According to r2SCAN+D3(BJ)-ATM, monoclinic Ga4BNP4 (Cm, no. 8) has a calculated bandgap energy of 0.73 eV.

According to GGA-PBEsol, the cubic Mg2Sc6O (111) surface (Fm-3m, no. 225) (5.2 Å thick) has a calculated bandgap energy of 0.00 eV.

At the HISS+SOC level, Hf7Ti5N16 (Pm) shows a calculated bandgap energy of 2.10 eV.

At the r2SCAN+D3(BJ)-ATM+SOC level, the orthorhombic Sc6Ru5Ge (001) surface (Immm, no. 71) (6.7 Å thick) shows a calculated bandgap energy of 0.00 eV.

At the HSE level, a slab model of the (100) surface of YTe2 (thickness of about 11 Å, with substitution of the outermost Te by S) shows a calculated bandgap energy of 0.00 eV.

At the GGA-PBEsol level, the trigonal LiSrZnF6 (11-20) surface (P312, no. 149) (5.1 Å thick) shows a calculated bandgap energy of 0.00 eV.

According to HSE, the hexagonal Sc3Pt3CuGe2 (10-10) surface (P-62m, no. 189) (22.7 Å thick) has a calculated bandgap energy of 0.00 eV.

According to GGA-PBEsol, the (001) surface of CsTlF2 (C2/m) (10.8 Å film) has a calculated bandgap energy of 3.40 eV.

According to HSE, BiInO3 (Pna21) has a calculated bandgap energy of 4.17 eV.

At the HSE level, tetragonal CaC4O4 (I41/amd, no. 141) shows a calculated bandgap energy of 5.54 eV.

According to HSE12s, the (100) surface of Mg2Rh2Zn (P4/mbm) (12.9 Å film) has a calculated bandgap energy of 0.00 eV.

According to PBEsol+DMFT, monoclinic NiPt (C2/m, no. 12) has a calculated bandgap energy of 0.00 eV. In the lab, Pt0.5Ni0.5 (alloy, disordered fcc, Fm-3m) shows a band gap of 0 eV (a metal, no gap).